single layer of MoS2, recoil ejection of Mo from the surface, momentum imparted along the outward normal to Mo lying 1.56 Å below the uppermost atom and held to the surface by 6 Mo-S bonds, 1.40 nm² surface cell at 0 K
functional: r2SCAN+rVV10 on r2SCAN geometries
remark: not checked against measurements
energy required to fully detach neutral Mo without re-optimisation of any atomic positions: 14.03 eV

bare tetragonal W2N(001), of the β-Mo2N type, recoil ejection of N from the surface, 1.46 nm² slab at 0 K, outermost N launched along the outward normal, 5 bonds to substrate W
functional: r2SCAN
remark: not checked against measurements
energy required to fully detach neutral N without re-optimisation of any atomic positions: 8.16 eV

initially bare Cu(111), then modified (added F: 6.1 per nm²), recoil ejection of F from the surface, kick along the outward normal to the F atom, which has 3 F-Cu bonds to the surface and is outermost, 0.66 nm² cell at 0 K
functional: r2SCAN
remark: this method missed its lab check on differences between elements' cohesive energies
energy required to fully detach neutral F without re-optimisation of any atomic positions: 4.02 eV

chlorinated monoclinic HfO2(-111) (2.3 terminal Cl nm⁻², 6.9 bridging Cl nm⁻²), recoil ejection of O from the surface, velocity given to the O atom at 50° from the outward normal, random unshadowed azimuth, O-Hf bonds to the surface: 3, 2.20 Å beneath the highest atom, 1.31 nm² cell, T = 0 K
functional: RPBE on r2SCAN geometries
remark: not checked against measurements
energy required to fully detach neutral O without re-optimisation of any atomic positions: 8.32 eV

initially bare cubic TaN(100), then modified (added O: 2.6 per nm²), recoil ejection of O from the surface, topmost O, bonded to 1 surface Ta atom, initial velocity along the outward normal, 0.77 nm² supercell, T = 0 K
functional: r2SCAN
remark: not checked against measurements; r2SCAN probably overstates the slab's magnetism
energy required to fully detach neutral O without re-optimisation of any atomic positions: 8.63 eV

β-Si3N4(0001) with 6.0 NH2 and 6.0 NH per nm², then modified (NH2 replaced by Br: 0.7 per nm²), recoil ejection of SiBr from the surface, SiBr launched as a whole along the outward normal, its Si having 3 bonds to surface N and lying 2.30 Å below the outermost atom, 1.50 nm² surface cell, T = 0 K
functional: r2SCAN
remark: not checked against measurements
single-point removal energy of neutral SiBr with no geometry optimization: 12.69 eV

Si(111), with one H on each top Si atom, then modified (added HF: 5.2 per nm²), recoil ejection of H from the surface, kick along the outward normal to the H atom, which has 1 H-Si bond to the surface and lies 1.44 Å below the highest atom, 1.15 nm² cell at 0 K
functional: r2SCAN
remark: this method missed its lab check on differences between elements' cohesive energies
energy required to fully detach neutral H without re-optimisation of any atomic positions: 3.71 eV

rearranged form of amorphous Al2O3 with OH, then modified (added HF: 5.4 per nm²), recoil ejection of AlF2 from the surface, kick along the outward normal to the group AlF2 as a whole, which has 2 Al-O and 1 Al-F bonds to the surface and whose Al lies 1.29 Å below the highest atom, 1.11 nm² cell at 0 K
functional: RPBE on r2SCAN geometries
remark: not checked against measurements; a learned potential made the glass
single-point removal energy of neutral AlF2 with no geometry optimization: 7.87 eV

initially bare Mo(100), then modified (added Cl: 1.3 per nm²), recoil ejection of MoCl from the surface, kick along the outward normal to the group MoCl as a whole with ligands that it shared with its neighbours, which has 9 Mo-Mo and 1 Cl-Mo bonds to the surface and whose Mo lies 2.11 Å below the highest atom, 0.79 nm² cell at 0 K
functional: r2SCAN
remark: this method missed its lab check on differences between elements' cohesive energies
single-point removal energy of neutral MoCl with no geometry optimization: 7.57 eV

rearranged form of amorphous InGaZnO4 with OH, then modified (added HCl: 0.9 per nm²), recoil ejection of InCl from the surface, kick along the outward normal to the group InCl as a whole, which has 5 In-O bonds to the surface and whose In lies 1.94 Å below the highest atom, 1.16 nm² cell at 0 K
functional: r2SCAN+rVV10 on r2SCAN geometries
remark: not checked against measurements; a learned potential made the glass
single-point removal energy of neutral InCl with no geometry optimization: 8.53 eV

(10-10)-oriented ruthenium with 13.1 × 10¹⁴ oxygen atoms/cm² added to its bare surface, recoil ejection of RuO from the surface, outward-normal kick to the whole RuO group incl. shared ligands, 8 Ru-Ru, 2 Ru-O and 2 O-Ru bonds to the surface, Ru 1.59 Å below the highest atom, 0.92 nm² cell, 0 K
functional: r2SCAN+rVV10 on r2SCAN geometries
remark: the same calculation in r2SCAN missed its lab check on differences between elements' cohesive energies
single-point removal energy of neutral RuO with no geometry optimization: 9.73 eV

fluorinated rutile SnO2(110), with 4.7 terminal F and 4.7 bridging F per nm², recoil ejection of O from the surface, kick along the outward normal to the O atom, which has 3 O-Sn bonds to the surface and lies 2.02 Å below the highest atom, 1.29 nm² cell at 0 K
functional: r2SCAN
remark: not checked against measurements
energy required to fully detach neutral O without re-optimisation of any atomic positions: 7.19 eV

Si0.5Ge0.5(100)-(2×1) with one H on each dimer atom, then H replaced by Cl at 1.6 per nm², recoil ejection of Cl from the surface, topmost Cl, bonded to 1 surface Si atom, initial velocity along the outward normal, 1.22 nm² supercell, T = 0 K
functional: RPBE on r2SCAN geometries
remark: not checked against measurements
energy required to fully detach neutral Cl without re-optimisation of any atomic positions: 3.93 eV

initially clean Ge(100)-p(2×2) (asymmetric dimers) with 9.4 Cl/nm² added, recoil ejection of GeCl3 from the surface, whole GeCl3 group kicked along the outward surface normal, 1 Ge–Ge bond to the surface, group's Ge atom 1.39 Å below the topmost atom, 1.28 nm² cell, 0 K
functional: PBEsol on r2SCAN geometries
remark: the same calculation in r2SCAN missed its lab check on differences between elements' cohesive energies
single-point removal energy of neutral GeCl3 with no geometry optimization: 2.14 eV

(111)-oriented aluminum with 3.6 × 10¹⁴ bromine atoms/cm² added to its bare surface, recoil ejection of AlBr from the surface, kick along the outward normal to the group AlBr as a whole with ligands that it shared with its neighbours, which has 9 Al-Al and 1 Br-Al bonds to the surface and whose Al lies 2.66 Å below the highest atom, 0.83 nm² cell at 0 K
functional: r2SCAN
remark: this method missed its lab check on differences between elements' cohesive energies
single-point removal energy of neutral AlBr with no geometry optimization: 2.72 eV

monoclinic ZrO2 (-111) slab, initially bare and then modified by exchanging O for 2 Cl (3.0 per nm²), recoil ejection of Zr from the surface, surface-normal outward recoil, Zr with 4 Zr-O / 2 Zr-Cl bonds to the surface, 2.35 Å below the topmost atom, lateral cell 1.33 nm², 0 K
functional: RPBE on r2SCAN geometries
remark: not checked against measurements; the free atom's calculated spin isn't the real one's
energy required to fully detach neutral Zr without re-optimisation of any atomic positions: 20.45 eV

clean InP(110) surface, recoil ejection of P from the surface, velocity given to the P atom at 50° from the outward normal, random unshadowed azimuth, P-In bonds to the surface: 3, 0.01 Å beneath the highest atom, 1.47 nm² cell, T = 0 K
functional: r2SCAN
remark: not checked against measurements
energy required to fully detach neutral P without re-optimisation of any atomic positions: 5.42 eV

GaN(10-10) terminated by one NH2 per surface Ga atom and one H per surface N atom, recoil ejection of NH2 from the surface, COM kick to NH2 along the outward normal, 1 N-Ga bond to slab, group's N at depth 0.73 Å from topmost atom, A_cell = 0.99 nm², T = 0 K
functional: r2SCAN+rVV10 on r2SCAN geometries
remark: not checked against measurements
single-point removal energy of neutral NH2 with no geometry optimization: 4.00 eV